DFT results

Formula  Case  Functional  ¹⁴N A-tensor eigenvalue of smallest magnitude [MHz]  Nitrogen-14 hyperfine interaction tensor eigenvalue with the middle absolute value [MHz]  ¹⁴N hyperfine A-tensor eigenvalue with the largest absolute value [MHz]  Core-polarization correction to the ¹⁴N Fermi-contact hyperfine coupling [MHz]
2H-AlN  complex formed by a Mg-for-Al substitution and a Mg-for-Al substitution, charge 0, spin 1, about Cs symmetry, nucleus: N with 3 Al at 1.91 Å and 1 Mg at 2.29 Å, 3.2 Å from the atom with the most spin  HSE06 hybrid DFT  -6.83  -7.39  39.5  -15.6